Calculated properties

- amorphous InGaZnO4 (cooled at 270 K/ps), O atom (bonded to 1 In, 2 Ga and 1 Zn; 2.87 Å from the defect) at an O vacancy holding two H (charge +2; as one H on metal and a hydroxyl; the missing O was bonded to 1 In, 1 Ga and 2 Zn; nearest metals Ga at 1.8 Å, In at 2.1 Å, Zn at 2.4 Å, Zn at 2.5 Å and In at 3.5 Å): HSE06 on r²SCAN geometries (remark: such values missed their lab check; a learned potential made the glass) oxygen-17 quadrupolar coupling C_Q -1.71 MHz